First-principles data

SiC in F-43m, intrinsic-type stacking fault on the (111) plane by LDA on r2SCAN geometries => −eΔφ across the fault, going toward the cation face (φ = electrostatic potential) 0.243 eV
CdS in P63mc, I1 stacking fault on (0001), under 3% tensile strain along the plane's normal, counting the work against that constant stress by PBEsol on r2SCAN geometries => −eΔφ across the fault, going toward the cation face (φ = electrostatic potential) -0.026 eV
ZnO in P63mc, I1 stacking fault on (0001), ε⊥ = +3% (tension positive), energies as enthalpies at the resulting constant normal stress by PBEsol on r2SCAN geometries => −eΔφ across the fault, going toward the cation face (φ = electrostatic potential) -0.050 eV